Mg<sub>2</sub>LiNi in P4/mmm, #123; r²SCAN; formation energy -0.02 eV/atom
ZrAuCd<sub>4</sub> in P6/mmm, #191; r²SCAN; formation energy -0.11 eV/atom
Sr2Zn in I4/mmm; r²SCAN; formation energy -0.13 eV/atom
Mg2TaN3 in C2/m; r2SCAN+D3(BJ)-ATM; formation energy -1.37 eV/atom